First-principles data

Ti2Se9 (P-1) by r2SCAN+rVV10 -> B/G ratio 1.84, v_l 2.63 km s⁻¹, transverse sound velocity 1.48 km s⁻¹, Debye velocity 1.64 km s⁻¹, Debye temp. 166 K, minimum lattice thermal conductivity κ_min 0.36 W/(m·K)
TiTeSe4 (P2/m) by r2SCAN+rVV10 -> n(Ti 3d) per atom summed over filled states 2.6, occupied Ti 3d band centre relative to the VBM -2.84 eV, n(Te 5s) per atom summed over filled states 1.9, occupied Te 5s band centre relative to the VBM -12.07 eV, n(Te 5p) per atom summed over filled states 3.2, n(Se 4p) per atom summed over filled states 4.5